Simulation summary

CCSD(T)//PBE0-D3(BJ) gives the gas-phase reaction Ti(C5Me5)Cl3 → Ti(C5Me5)Cl2 + Cl a bond strength as the dissociation enthalpy at T = 298 K of 375.1 kJ mol⁻¹.

B2GP-PLYP-D3(BJ)//ωB97X-D3(BJ) predicts that the gas-phase dissociative ionization e⁻ + ZnMe(Me-amd) → Zn(Me-amd)⁺ + CH3 + 2 e⁻ (Me-amd: N,N'-dimethylacetamidinato) (remark: not checked against measurements) has a thermochemical threshold at 0 K of 9.58 eV.

RPBE//rev-vdW-DF2 predicts that Ti(cyclo[CCHCHCHCH])(CH3)2Cp adsorbed on Si-terminated C54-TiSi2(111) (remark: the same calculation in rev-vdW-DF2 missed its lab check) has a formation energy, ΔE$_{form}$, using solid Ti, CH$_{4}$ gas and H$_{2}$ gas as references of 14.01 eV.

r2SCAN+rVV10 predicts that a parallel bilayer of boron phosphide on MoS2 in AbA Ca stacking (stacking listed bottom to top, anions in uppercase, layers strained to a common in-plane lattice constant) (remark: not checked against measurements) has an energy relative to AbA Bc stacking of 35.45 meV per unit cell, a vertical distance between the nearest atomic planes of adjacent layers of 3.609 angstrom, a dipole potential step (upper vacuum relative to lower vacuum) of 174.2 mV, an interlayer breathing frequency ω$_{LB}$ in the rigid-layer model of 51.5 cm⁻¹ and an electron transfer from the bottom layer to the top layer of -6.71 ×10¹² cm⁻².

HSE06 gives interstitial C in diamond-cubic Ge in Fd-3m (net spin 1 μB at charge +1 and 0 μB at charge 0) (remark: the spin is unsure; such values missed their lab check) a PL band width W(0 K) for electron capture by the +1 state of 0.07 eV.

r2SCAN+rVV10 gives one H2 molecule in amorphous SiOC (9 at.% C, no H, modeled as Si$_{42}$C$_{10}$O$_{64}$) (at one cell's lowest site, centred 3 Å from the nearest atom of the undisturbed glass, closest contacts H to O 2.71 Å and H to O 2.80 Å, at rest) (remark: the glass is a bond-switching model) a net AIM charge on the molecule of 0.01 e, a molecular bond distance d$_{mol}$ of 0.746 angstrom, a max. atomic displ. (host atoms) of 0.02 angstrom and an energy cost of deforming the glass of 0.00 eV.

r2SCAN with half a core hole gives an O atom (neighbours Ga at 1.89 Å (which has 5 O), Zn at 2.08 Å (5 O), In at 2.10 Å (6 O), In at 2.26 Å (6 O)) in amorphous In-Ga-Zn oxide (In:Ga:Zn = 4:2:3) (defect-free, quenched sample 4, 1 eV broadening, energy scale calibrated to ZnO's measured peak) (remark: such values missed their lab check; a learned potential made the glass) a position of the 5th of 6 absorption peaks at the O K edge of 543.2 eV and a position of the 6th of 6 absorption peaks at the O K edge of 546.5 eV.

HSE06 gives the point defect Cr$_{\mathrm{Si}}$ in diamond cubic Si in Fd$\bar{3}$m (charge 0, spin 1, about Td symmetry, nucleus: Cr with 4 Si at 2.44 to 2.45 Å, part of the defect and with the most spin) (remark: may be spin-contaminated) a Voronoi atomic spin population ρ of 3.407 electrons, a net s-electron spin within the atom's projector augmented-wave sphere of 0.045 electrons, a N$_{p}$↑ − N$_{p}$↓ in the atom's PAW sphere of -0.047 electrons and an atomic d spin population ρ$_{d}$ (PAW sphere) of 3.275 electrons.

rev-vdW-DF2 gives CH$_{3}$CH$_{2}$CO* → CH$_{3}$CHCO* + H* on Co(0001) (remark: not checked against measurements) a reaction energy for separately adsorbed reactants and products of 0.06 eV.

HSE06 ΔSCF on r2SCAN+rVV10 geometries predicts that a surface Zn atom (bonded to 3 O, and to F of the adsorbate; 1.6 Å below the adsorbate-free surface's top heavy atom) beside intact adsorbed WF6 on bare amorphous InGaZnO4 (coverage 0.86 per nm²) (remark: its lab check passed, but had no case like this; one small patch, and a learned potential made the glass; partly dissociated, with a bond stretched by over 18%; its calibration, in a metal, may not carry over; a bond of the surface opens) has a Zn 2p3/2 BE (vs. E$_{vac}$ of the adsorbate-free surface, one-point calibration to experiment) of 1027.80 eV.

PBEsol + Boltzmann transport with a constant relaxation time predicts that LiSe$_{2}$Zr in P$\bar{3}$m1 (DFT-r2SCAN optimised crystal structure) (remark: the same calculation in r2SCAN missed its lab check on Hall coefficients for a constant mean free path; the lattice has imaginary phonons at 295 K in one or more functionals; so anisotropic that a polycrystal's value can lie far from the mean) has a normal Hall coefficient at 295 K (low field along a, negative for n-type conduction) of 0.243 ×10⁻¹⁰ m³/C, a low-field ordinary Hall coefficient R$_{H}$ at 295 K for B ∥ c of -2.66 ×10⁻¹⁰ m³/C and an ordinary ⟨R$_{H}$⟩ (295 K, B → 0, orientation average) of -0.724 ×10⁻¹⁰ m³/C.

PBE0-D3(BJ)//ωB97X-D3(BJ) gives the reactant complex of the gas-phase ligand exchange NiCp2 + Al(CH3)3 → Ni(CH3)Cp + Al(CH3)2Cp (triplet state) (remark: not checked against measurements) an enthalpy relative to the separated reactants at 298 K of -16.3 kJ mol⁻¹.

RPBE//rev-vdW-DF2 predicts that CNC(CH2)NC* dissociation into CH2CNC* and CN* on N-precovered Ru(0001) (3.9 N/nm²) (slab area 1.02 × 10⁻¹⁴ cm² per cell) (remark: the layer rearranges into a higher form than its reference, and a lower one may exist; the search may have missed a lower arrangement of the layer) has an E$_{a}$ from the adsorbed reactant of 1.08 eV, a transition-state energy relative to the separately adsorbed products of 0.96 eV and a transition-state energy relative to that on the clean surface, both referenced to the gas phase of 1.20 eV.

transition-state theory on optB88-vdW//r2SCAN+rVV10 predicts that the reaction OH* + toluidine → C7H8N* + H2O (toluidine = p-toluidine) on amorphous HfO$_{2}$ surface bearing 6.7 OH groups per nm² (10 Pa gas pressure, 1.19 nm² cell) (remark: r2SCAN+rVV10 missed its lab check on sticking probabilities; one patch of a glass that a learned potential made; with estimated vibrations) has a k$_{B}$ T² d ln k/dT for the reaction from the adsorbed state at 250 °C of 1.01 eV, a log10 k$_{fwd}$ (k$_{fwd}$ in s⁻¹, adsorbed reactant) at 250 °C of 3.1 and a log10 of the reactive sticking probability at 250 °C of -6.8.

r2SCAN+rVV10 gives the etch step (*O)SiF3 + HF(g) + H2O(g) → *OH + H2O(g) + SiF4(g) (HF breaking the last Si-O back bond, with H2O as the proton's relay; once the site has reacted with 2 HF) on a-SiO$_{2}$ surface, OH coverage 4.1 nm⁻² (initial Si site coordination: 3 F at 1.56/1.57/1.57 Å + 1 O at 1.60 Å, A$_{cell}$ = 1.45 nm²) (remark: one patch of a glass that a learned potential made; one site of one small amorphous model; the saddle covers only a later part of the step; the saddle covers only part of the step; the surface is metastable, as it has a lower form) a lower bound on the imaginary frequency of the first-order saddle point of 238 cm⁻¹.

HSE06 ΔSCF on r2SCAN geometries predicts that a vacancy of Ti in anatase TiO2 in I41/amd (charge -4, atom: O with 2 Ti at 1.81 to 1.83 Å, 2.0 Å from the defect) (remark: such values missed their lab check) has an O 1s core-level binding energy shift from the defect-free crystal of -0.81 eV.

optB88-vdW//rev-vdW-DF2 gives the C(O)CCCHCHCHCHCH ring adsorbed on Cu(111) (remark: the same calculation in rev-vdW-DF2 missed its lab check) a ΔE$_{form}$ with H$_{2}$O, CH$_{4}$ and H$_{2}$ gases as the energy reference of 11.55 eV.

ωB97M-V without VV10//ωB97X-D3(BJ) predicts that gaseous NiCl2(C2H4) (name: dichloro(ethylene)nickel) has an electric dipole moment of 3.72 D.

ωB97M-V/SMD//B3LYP-D4 predicts that the second intermediate in the aqueous cleavage of the Si-Si bond of SiH2(OH)-SiH2OH (a cluster model of silicon) by F⁻ (3 further explicit waters, etchant at 1 mol/L, associative path; at this point: with the bond broken and a new group on the center) has an IAO atomic charge at the Si centre of 1.43 e, a leaving-silicon IAO charge of 0.25 e and a Wiberg bond index (WBI) for the new Si-F bond of 0.58.

ωB97M-V//ωB97X-D3(BJ) gives the gas-phase dissociation CH2=NH⁺ → H2CN + H⁺ (parent molecule: methanimine) (remark: not checked against measurements) a dissociation energy at 0 K of 7.34 eV.

PBEsol + Landauer transport gives Ag at the (210)[001] Σ5 STGB of bcc Mo (replacing Mo, 1.13 solute atoms per nm²) (remark: the same calculation in r2SCAN missed its lab check on pure metals' clean boundaries; may not be converged) a change in specific resistance relative to the clean grain boundary of 0.043 fΩ m², a resistance-area product of 0.951 fΩ m², a 1 − T̄ (T̄ = mean electron transmission probability) of 54.3 % and an area-normalized Landauer conductance of 0.5718 ×10¹⁵ S/m².

HSE06 predicts that the point defect Rh$_{\mathrm{La}}$ in hexagonal La$_{2}$O$_{3}$ has a shortest Rh–O bond length, q = -4 of 2.06 angstrom and a magnitude of the Rh displacement from its lattice site for defect charge -4 of 1.33 angstrom.

r2SCAN predicts that F at the coincidence interface of Rh(111) with N-terminated TiN(111) (one solute atom per 1.00 nm², matched at 16:13 surface cells, rotated by 13.9°, TiN strained by -0.4% and -0.4%) (remark: not checked against measurements; an idealized interface, with no sites tried inside the TiN; a lower, rearranged form isn't counted; the host has moments that may be an artifact) has a fracture-surface segregation energy of a solute in Rh, from a bulk substitutional site to the Rh fracture surface, negative if bound of -3.72 eV.

r2SCAN+rVV10 predicts that P42/nmc-phase ZrO$_{2}$ whose cation sites are 6.25% In and whose O sites are 1.56% vacant, the vacancies compensating the dopant (ε$_{xx}$ = ε$_{yy}$ = -2% referred to the polar phase's (111) plane, this phase's own lowest-energy orientation, one SQS realization, Zr$_{30}$In$_{2}$O$_{63}$) (remark: not checked against measurements) has a shortest pseudocubic lattice parameter of 5.079 angstrom, an intermediate pseudocubic lattice parameter of 5.084 angstrom and a longest pseudocubic axis of 5.204 angstrom.

PBE0-D3(BJ)/SMD//B3LYP-D4 predicts that aqueous In-O scission with HCl as the etching species (InF$_{2}$(H$_{2}$O)-OIn(OH)$_{2}$(H$_{2}$O) cluster for In$_{2}$O$_{3}$) (microsolvated by 3 additional H2O, c(preassociated etchant) = 1 mol/L, entering ligand first adds to the metal center) (remark: this method missed its lab check; includes the metal's uptake of water; the metal may hold too few waters; forms with a further bridge, which can be much lower, were left out) has a reactant-complex free energy at 25 °C, referenced to the free reactants of -96.2 kJ mol⁻¹, a G(TS1) − G(separated reactants) for In–Cl formation at 25 °C of -53.5 kJ mol⁻¹, a G$_{rel}$ of the intermediate after coordination of a new non-water ligand to the metal and before bond cleavage (25 °C, reference: separated reactants) of -105.9 kJ mol⁻¹, a ΔG‡(TS2) with respect to the separated reactants for In–O bond scission at 25 °C of -62.7 kJ mol⁻¹ and a product-complex free energy at 25 °C, referenced to the free reactants of -81.3 kJ mol⁻¹.

RPBE predicts that Ni diffusion in the fcc Ag matrix, away from grain boundaries (remark: the same calculation in r2SCAN missed its lab check) has a Q (formation + migration) of 1.46 eV.

rev-vdW-DF2//r2SCAN+rVV10 predicts that CF2 adsorbed on fluorinated monoclinic ZrO2(-111), with 18.0 F per nm² (coverage 0.75 per nm², intact) (remark: not checked against measurements; the surface is metastable, as it has a lower form) has an electronic adsorption energy ΔE$_{ads}$, exothermic negative of -0.77 eV.

rev-vdW-DF2//r2SCAN+rVV10 predicts that MoO2Cl2 adsorbed on a full inhibitor layer of pivalic acid (bound by tBuCOOH + OH* → C5H9O2* + H2O; 3.6 per nm²) on amorphous Al2O3 with 7.2 OH per nm² (1.11 nm² cell) (remark: not checked against measurements; one patch of a glass that a learned potential made; the slab has a lower form) has an adsorption energy of the intact molecule, negative when bound of -0.27 eV.

HSE06 on r2SCAN geometries predicts that a Zn atom (bonded to 4 O; 3.38 Å from the defect) at an O vacancy (charge 0; the missing O was bonded to 2 In and 1 Zn; nearest metals Zn at 1.6 Å, In at 1.9 Å, In at 2.3 Å, Zn at 2.7 Å and Zn at 3.1 Å) in amorphous In-Zn-O with In:Zn = 1:3 (remark: such values missed their lab check; a learned potential made the glass; it may ionize in a larger cell) has a C_Q (e²qQ/h) of ⁶⁷Zn of 46.1 MHz.

DD-PBE0 on HSE06 geometries predicts that the (V$_{\mathrm{C}}$ + As$_{\mathrm{Si}}$) complex in 4H-CSi in P6$_{3}$mc (4H polytype, charge 0, spin 1/2, on the hexagonal site of Si and the quasi-cubic site of C, about Cs symmetry, nucleus: C with 4 Si at 1.88 to 1.89 Å, 1.88 Å from the atom with the most spin) has a ¹³C Fermi contact term a of 32.1 MHz, a b(¹³C) (where A∥ = a + 2b) of 3.90 MHz and a Voronoi atomic spin population ρ of 0.044 electrons.

r2SCAN gives the Sn–vacancy pair moving on the W sublattice in body-centered cubic W (path: the lowest for long-range travel) a migration energy of 2.41 eV.

r2SCAN+rVV10 predicts that the etch step HBr(g) → Br (on 1 Co and 1 Si) + H (on 1 Co and 1 Si) (HBr breaking its H-Br bond) on clean Si–Co–Si-terminated CoSi$_{2}$(111) (lateral cell area of 1.10 nm²) has a Br-H separation at the saddle point (bond broken in the reaction) of 1.55 angstrom and a lower bound on the imaginary frequency of the first-order saddle point of 186 cm⁻¹.